* Mo2RuAl5 in P4/mmm, Fe substituting for Ru, 1 in 4: hybrid DFT (HSE06) (remark: doubtful) total magnetic moment per cell 0.701 μ_B
* Sr2PbO4-type Cd2SnO4, neutral V_Sn, supercell size: 28 atoms: DFT-LDA total magnetic moment per cell 4 μ_B, max. atomic spin moment m_s 0.535 μ_B